DFT results

[r²SCAN+rVV10] RbZn₄As₃ (#166): magnetization M = 0.00 Bohr magnetons per atom